Calculated properties

## Cu(111) (clean surface), reaction Hf(NMe2)4 → C8H23HfN4* + H* (by C-H scission; Hf(NMe2)4 = tetrakis(dimethylamido)hafnium) at a full inhibitor layer of hexafluoroacetylacetone (enol) (bound by Hhfac → C5HO2F6* + ½ H2; 2.7 per nm²), less one molecule per cell,, 1.48 nm² supercell
r2SCAN+rVV10 results
remark: an unconfirmed saddle; the inhibitors move aside, over an unknown barrier
Bader charge of the reacting C atom at the transition state: 0.56 e
Bader charge of the reacting H atom at the transition state: -0.21 e

## clean (0001) surface of Ru, reaction Et* + H* → C2H6 (ligand's removal by adsorbed hydrogen; following C2H6 → Et* + H*), 1.01 nm² surface cell
r2SCAN+rVV10 results
Bader charge of the reacting C atom at the transition state: -0.16 e
Bader charge of the reacting H atom at the transition state: -0.06 e

## pristine (100) surface of TiN, reaction RuCp2 → C10H9Ru* + H* (by C-H scission, on the surface's metal atoms; RuCp2 = bis(cyclopentadienyl)ruthenium), 1.16 nm² supercell
r2SCAN+rVV10 results
Bader charge of the reacting C atom at the transition state: -0.27 e
Bader charge of the reacting H atom at the transition state: -0.09 e

## methylated amorphous SiO2 as a model for SiOCH, with 2.8 Si–CH3 nm⁻² and 1.4 OH nm⁻², reaction C-H* + RuO4 → C-(RuO4·H)* at a full inhibitor layer of HCOOH (bound by HCOOH + OH* → CHO2* + H2O; 1.4 per nm²), less one molecule per cell,, 1.45 nm² supercell
r2SCAN+rVV10 results
remark: one patch of a glass that a learned potential made; the slab may have a lower form
Bader charge of the reacting C atom at the transition state: -0.86 e
Bader charge of the reacting H atom at the transition state: 0.45 e

## W(110) (clean surface), reaction iPrOH → C3H7O* + H* (by C-H scission; iPrOH = isopropanol), 1.13 nm² supercell
r2SCAN+rVV10 results
Bader charge of the reacting C atom at the transition state: -0.23 e
Bader charge of the reacting H atom at the transition state: -0.15 e

## 4H-SiC(0001) surface with each topmost Si atom terminated by one H atom, etch step (*C)3SiH + HF(g) → (*C)2SiHF + *CH (HF breaking the Si-C back bond), 0.98 nm² surface cell
r2SCAN+rVV10 results
remark: on the hexagonally stacked one of this polytype's two terraces; charges from the smooth valence density
Bader charge of the reacting C atom at the transition state: -2.59 e
Bader charge of the reacting Si atom at the transition state: 2.76 e
Bader charge of the reacting F atom at the transition state: -0.80 e
Bader charge of the reacting H atom at the transition state: 0.56 e

## NH2/NH-terminated amorphous Si3N4 (4.3 NH2/nm², 4.3 NH/nm²), reaction [CH2O3S]H* + RuO4 → [CH2O3S]ORuO2(OH)* at a full inhibitor layer of methanesulfonic acid (bound by MeSO3H + NH2* → CH3SO3* + NH3; 3.4 per nm²), less one molecule per cell,, 1.16 nm² supercell
r2SCAN+rVV10 results
remark: an unconfirmed saddle; one patch of a glass that a learned potential made; the slab has a lower form
Bader charge of the reacting C atom at the transition state: -0.22 e
Bader charge of the reacting H atom at the transition state: 0.47 e

## AlN(10-10) slab whose top Al atoms each carry one NH2 and whose top N atoms each carry one H, reaction N-AlMe2* + NH2 → N-AlMe(CH2)* + NH3 (hydrogen abstraction by a radical; following N-H* + AlMe3 → N-AlMe2* + CH4; the grafted Al is bonded to one N and one NH2 of the surface), 0.93 nm² supercell
r2SCAN+rVV10 results
remark: charges from the smooth valence density
Bader charge of the reacting C atom at the transition state: -0.73 e
Bader charge of the reacting H atom at the transition state: 0.20 e
Bader charge of the reacting N atom at the transition state: -0.99 e

## bare Mo(110), reaction MoCp2H2 → C10H11Mo* + H* (by C-H scission; MoCp2H2 = bis(cyclopentadienyl)dihydridomolybdenum) at a full inhibitor layer of acetylacetone (enol) (bound by Hacac → C5H7O2* + ½ H2; 3.3 per nm²), 1.54 nm² cell
r2SCAN+rVV10 results
Bader charge of the reacting C atom at the transition state: -0.28 e
Bader charge of the reacting H atom at the transition state: -0.07 e

## bare WC(0001), ending in W, reaction aniline → C6H6N* + H* (by C-H scission), 0.88 nm² supercell
r2SCAN+rVV10 results
Bader charge of the reacting C atom at the transition state: -0.50 e
Bader charge of the reacting H atom at the transition state: -0.16 e

## hydroxylated ZrO2(-111) in the monoclinic phase, with 4.5 bridging OH/nm², reaction Ru(chd)(CO)3 → RuC9H8O3* (in which its C bonds to the surface's O; Ru(chd)(CO)3 = tricarbonyl(1,3-cyclohexadiene)ruthenium), 1.33 nm² supercell
r2SCAN+rVV10 results
Bader charge of the reacting C atom at the transition state: 0.97 e